DFT results

With r2SCAN+rVV10, we obtain for orthorhombic Ti6Ge5 (110)/orthorhombic Na2PtO2 (011) a shortest film–substrate distance of 2.03 Å and an interface dipole potential step ΔV of 3.62 eV.
Calculations on the ZnO/Mg0.375Zn0.625O heterojunction on ZnO(0001) with HSE06+SOC yield a CBO (Mg0.375Zn0.625O relative to ZnO) of 0.509 eV, a calculated Eg(ZnO) of 2.47 eV and a calculated Eg(Mg0.375Zn0.625O) of 3.34 eV.
Calculations on P63mc ZnO(11-20) on R-3c Ga2O3(01-12) with r2SCAN+rVV10 yield a work of separation W_sep of 2.69 J/m², a shortest film–substrate distance of 1.89 Å and an interface dipole potential step ΔV of -0.532 eV.
With r2SCAN+rVV10 with HSE06 band edges, we obtain for ZrO2 (210) (polar orthorhombic hafnia type) with a V (110) overlayer a Schottky barrier height for electrons of 1.15 eV.
Calculations on cubic RuAl (100)/cubic ScPdSb (100) with r2SCAN+rVV10 (remark: this method failed a lab check: work of separation) yield a work of separation W_sep of 3.31 J/m².
With r2SCAN, we obtain for the Ag host with Pb solute at T = 900 K a free energy change per solute atom on segregation from the bulk to grain boundaries of -0.250 eV, a lowest site segregation energy ΔE_seg of -0.535 eV and a ΔV per solute atom of 10.4 Å3.
With r2SCAN+rVV10 with HSE06 band edges, we obtain for tetragonal Zr3GeO8 (101) with a tetragonal MnF2 (101) overlayer, lattice match 2 a VBO (MnF2 relative to Zr3GeO8) of 0.636 eV and a CBO (MnF2 relative to Zr3GeO8) of -0.262 eV.
Calculations on cubic K2Se (110)/cubic BaZrO3 (110) with r2SCAN+rVV10 yield a work of separation W_sep of 0.913 J/m², a shortest film–substrate distance of 2.51 Å and an interface dipole potential step ΔV of -1.35 eV.
With r2SCAN+rVV10, we obtain for a TiN (110) contact to 1L Bi2Te3 a work of separation without relaxation of 1.36 J/m², an interlayer distance of 2.52 Å, a contact work function of 3.10 eV and a vacuum-level shift ΔE_vac upon sheet adsorption of 1.14 eV.
Calculations on 6H SiC (10-10) with a tetragonal MoSi2 (101) overlayer with r2SCAN+rVV10 with HSE06 band edges (remark: this method failed a lab check: a barrier's change between two metals on one substrate) yield a Schottky barrier height for electrons of 1.42 eV and a Schottky barrier height for holes of 1.50 eV.
Calculations on the a-Sc0.6Hf0.4O1.7/4H-SiC heterojunction with dielectric-dependent PBE0 (remark: a learned potential made the glass) yield a calculated Eg,ins of 6.10 eV.
With r2SCAN+rVV10, we obtain for hcp Lu (0001)/fcc Au (111), lattice match 2 a work of separation W_sep of 3.63 J/m², a shortest film–substrate distance of 2.72 Å and a V_CPD of -1.28 eV.